Calculated properties

crystal & space group & case & functional & remark & result \\
\hline
ZrTaNi4 & F-43m & - & WC & - & density of states N(E) averaged over approximately E$_F$ ± 0.4 eV 1.183 states/eV per atom \\
WCoGe & P-62m & (10-10) surface, 10.4 Å film & r²SCAN+rVV10 & doubtful: the cells may differ in a second way, such as a distortion that only some of them made, so their differences needn't come from the stated change & density of states N(E) averaged over approximately E$_F$ ± 0.2 eV 0.495 states/eV per atom; spin polarization near the Fermi level 0.07 %; max. atomic spin moment m$_s$ 1.350 Bohr magnetons \\